compound & system & method & remark & E$_{a}$ (forward) [eV] & back-reaction barrier, E$_{b}$,rev [eV] \\
\hline
threefold-coordinated Si with two C and one N neighbours and an unpaired dangling bond, near the nitrided SiO$_{2}$/4H-SiC(11$\bar{2}$0) interface & 0.6 Å into the 4H-SiC from interface 1, total charge 0, reaction: Si• + H2O → Si-OH + H & HSE06 & one path at one site in one model; an end point may not be fully relaxed; more than one step, with one saddle converged; not checked against measurements & 0.94 & 0.88 \\